Computed values

Calculations on ZnSbAs (P3m1) (-4.5% biaxial strain in the (0001) plane) with M06-SX yield a N(E) within ~0.2 eV of E$_{F}$ of 0.255 states/eV per atom and a Fermi velocity averaged over the Fermi surface of 12.36 10⁵ m/s.
Calculations on Ag2CuInS4 (I-42m) with HSE06 (remark: doubtful: the average over energy may be far from the value at the Fermi level itself, and can even change the other way) yield a N(E) within ~0.2 eV of E$_{F}$ of 0.572 states/eV per atom.
Calculations on GaB$_{3}$N$_{3}$As (P3m1) with vdW-DF-cx yield a N(E) within ~0.2 eV of E$_{F}$ of 0.092 states/eV per atom.
Calculations on Ni$_{6}$TaSi (P4/mmm) with r2SCAN-L yield a N(E) within ~0.2 eV of E$_{F}$ of 0.511 states/eV per atom.
With PBEsol, we obtain for GaNiMn (P6$_{3}$/mmc) a N(E) within ~0.2 eV of E$_{F}$ of 0.572 states/eV per atom, a spin polarization ratio near the Fermi energy of -30.59 %, a largest atomic spin magnetic moment of 2.909 Bohr magnetons, a spin-orbit-induced magnetic anisotropy energy (positive for an easy axis) of -0.024 meV/atom, a uniaxial magnetocrystalline anisotropy constant K$_{u}$ (positive for easy axis) of -0.320 MJ/m³ and an atomic orbital magnetic moment (most magnetic element) of 0.007 Bohr magnetons.
With HSE03, we obtain for Cu$_{3}$Ag$_{5}$ (P2/m) a N(E) within ~0.2 eV of E$_{F}$ of 0.235 states/eV per atom.
With PBEsol, we obtain for PtV (P4/mmm) a N(E) within ~0.2 eV of E$_{F}$ of 0.701 states/eV per atom and a Fermi velocity averaged over the Fermi surface of 4.536 10⁵ m/s.
With LDA, we obtain for Bi$_{2}$Ga$_{7}$ (P-31m) a N(E) within ~0.2 eV of E$_{F}$ of 0.454 states/eV per atom.
Calculations on FeRh4AuGa2 (P4/mmm) (+1.5% biaxial strain in the (001) plane) with r2SCAN yield a N(E) within ~0.2 eV of E$_{F}$ of 0.528 states/eV per atom, a spin polarization ratio near the Fermi energy of -31.34 %, a largest atomic spin magnetic moment of 3.405 Bohr magnetons and an atomic orbital magnetic moment (most magnetic element) of 0.056 Bohr magnetons.
With PBEsol, we obtain for La2W2C3 (C2/m) a N(E) within ~0.2 eV of E$_{F}$ of 0.387 states/eV per atom.
Calculations on CoNi2Sn3 (P-3m1) with AM05 yield a N(E) within ~0.2 eV of E$_{F}$ of 0.492 states/eV per atom.
With HSE06, we obtain for In$_{2}$Cu$_{2}$AgNi (P3m1) a N(E) within ~0.2 eV of E$_{F}$ of 0.246 states/eV per atom, an arithmetic mean of the Voigt and Reuss shear moduli of 31.87 GPa, a Hill Young's modulus E$_{H}$ of 86.95 GPa, a stiffness matrix element C11 of 174.2 GPa, a stiffness matrix element C12 of 87.58 GPa and a stiffness matrix element C13 of 58.25 GPa.
With HSE06, we obtain for Mo2NiPt (Pmm2) (at 2 GPa) a N(E) within ~0.2 eV of E$_{F}$ of 0.508 states/eV per atom and a Fermi velocity averaged over the Fermi surface of 5.018 10⁵ m/s.
Calculations on TaNbPd6 (P-6m2) (+1% biaxial strain in the (11-20) plane) with BEEF-vdW yield a N(E) within ~0.2 eV of E$_{F}$ of 0.524 states/eV per atom.
With LDA, we obtain for Y4Zn3Ga (R-3m) (+1.2% uniaxial strain along [1-100]) a N(E) within ~0.2 eV of E$_{F}$ of 0.966 states/eV per atom.
With r2SCAN+D3(BJ), we obtain for In$_{3}$Pd$_{2}$Y$_{3}$ (P-62m) (-2.4% equibiaxial strain in (0001), other strain components zero) a N(E) within ~0.2 eV of E$_{F}$ of 0.562 states/eV per atom, a strain energy per atom of 17.68 meV/atom and an average in-plane normal stress (+ tensile, − compressive) of -5.368 GPa.